DFT results

According to transition-state theory on r²SCAN+rVV10, the reaction Co(C5H5)* + H2 → CoH(C5H5)* + H* (with that H on an atom that held the fragment) on a-SiO2 (4.1 OH/nm²) bearing O-Co(C5H5)* formed by O-H* + Cp2Co → O-Co(C5H5)* + CpH (10 Pa gas pressure, 1.45 nm² cell) (remark: not checked against measurements; a spin crossing wasn't calculated; an unconfirmed saddle; one patch of a glass that a learned potential made; the precursor's own reaction is doubtful; the product can fall back, so it assumes a further step that takes 1 s; the slab has a lower form; with estimated vibrations) has a log10 of the net rate per site in s⁻¹, ignoring competing reactions (150 °C) of -17.2, a log10 of the net rate per site in s⁻¹, ignoring competing reactions (250 °C) of -16.3, a log10 of the net rate per site in s⁻¹, ignoring competing reactions (350 °C) of -15.7 and a log10 of the net rate per site in s⁻¹, ignoring competing reactions (450 °C) of -15.4.
At the r²SCAN+rVV10 level, tricarbonyl(trimethylenemethane)ruthenium adsorbed on a full inhibitor layer of CF3C2H4SH (bound by CF3C2H4SH → C3H4SF3* + ½ H2; 5.6 per nm²), less one molecule per cell, on clean TiN(100) (lateral cell area: 1.78 nm²) (remark: not checked against measurements; its electronic state is in doubt) shows a molecular adsorption energy (negative if bound) of -0.64 eV.
According to rev-vdW-DF2//r²SCAN+rVV10, the reaction O-H* + MoCl5 → O-MoCl4* + HCl at a full inhibitor layer of bis(dimethylamino)dimethylsilane (bound by SiMe2(NMe2)2 + H* → SiC4H12N* + C2H7N; 2.0 per nm²) on Mo native oxide, modeled as a-MoO3 with 4.1 OH/nm² (lateral cell area: 1.46 nm²) (remark: not checked against measurements; from a constrained structure, not a true saddle; its electronic state is in doubt; one patch of a glass that a learned potential made) has a transition-state energy (relative to the separated reactants) of -0.09 eV and a shift of the transition-state energy by the inhibitor (inhibited less uninhibited surface, each at its best site) of 0.12 eV.
At the transition-state theory on rev-vdW-DF2//r²SCAN+rVV10 level, the reaction C4H9S* + H2O → BuSH + OH* at a full inhibitor layer of butanethiol (bound by BuSH → C4H9S* + ½ H2; 6.1 per nm²) on clean (110) facet of W (10 Pa gas pressure, 1.48 nm² cell) (remark: r2SCAN+rVV10 missed its lab check on layers' densities and losses; includes a rearrangement of the surface) shows a Arrhenius activation energy of the reaction from the adsorbed state (250 °C) of 0.33 eV and a log10 of the rate constant of the reaction from the adsorbed state in s⁻¹ (250 °C) of 9.1.
According to r²SCAN+rVV10, tricarbonyl(trimethylenemethane)ruthenium adsorbed on a full inhibitor layer of aniline (bound by aniline → aniline*; 3.3 per nm²) on amorphous HfO2 with 6.7 F per nm² (1.19 nm² cell) (remark: not checked against measurements; one patch of a glass that a learned potential made; the slab has a lower form) has a molecular adsorption energy (negative if bound) of -0.61 eV.
At the r²SCAN+rVV10 level, the reaction O-H* + Ru(EtCp)2 → O-Ru(EtCp)* + EtCpH (Ru(EtCp)2 = bis(ethylcyclopentadienyl)ruthenium) at a full inhibitor layer of butylphosphonic acid (bound by BuPO3H2 → PC4H10O3* + H*; 2.8 per nm²), less one molecule per cell, on wz-CoO(0001) with 5.7 bridging OH nm⁻², as a model of the native oxide on cobalt (lateral cell area: 1.40 nm²) (remark: an unconfirmed saddle) shows a Bader charge of the reacting C atom at the transition state of -0.23 e.
According to transition-state theory on rev-vdW-DF2//r²SCAN+rVV10, the reaction C4H9S* → C4H8S + H* at a full inhibitor layer of diethyl sulfide (bound by Et2S → C4H9S* + ½ H2; 2.7 per nm²) on clean (111) facet of Cu (lateral cell area: 1.48 nm²) (remark: r2SCAN+rVV10 missed its lab check on layers' densities and losses) has a Arrhenius activation energy of the forward reaction (250 °C) of 1.05 eV, a log10 of the rate constant of the forward reaction in s⁻¹ (250 °C) of 3.3, a log10 of the reverse rate constant in s⁻¹ (250 °C) of 6.3, a Arrhenius activation energy of desorption of the gaseous product (250 °C) of 0.63 eV and a log10 of the rate constant of desorption of the gaseous product in s⁻¹ (250 °C) of 10.9.
According to r²SCAN+rVV10, the reaction CCTBA → C12H9Co2O6* + H* (by C-H scission; CCTBA = dicobalt hexacarbonyl tert-butylacetylene) at a full inhibitor layer of (dimethylamino)trimethylsilane (bound by SiMe3(NMe2) → SiC5H14N* + ½ H2; 1.9 per nm²), less one molecule per cell, on clean (0001) facet of Ru (lateral cell area: 1.57 nm²) (remark: not checked against measurements) has a reaction energy (from the separated reactants to the adsorbed products) of -8.13 eV.